First-principles data

[PBE0] wurtzite cadmium oxide, -1% [1-100] uniaxial strain: computed band gap = 1.75 eV; vs lab value: unstrained CdO (Fm-3m): optical gap 2.5 eV
[SG4] hexagonal sodium peroxide (NaO) in #187: computed band gap = 1.49 eV
[HSE06+D3(BJ)] monoclinic Hf2GeS4Se2 in #8, -1% [010] uniaxial strain: computed band gap = 0.83 eV
[PBEsol0+SOC] tetragonal CsRbCd2P2 in #99, (001) biaxial strain, ε = -0.8%: computed band gap = 1.84 eV